According to DFT-PBEsol, Sn2BiSbSe2S3 [Cm] has an enthalpy of formation of -0.3 eV/atom.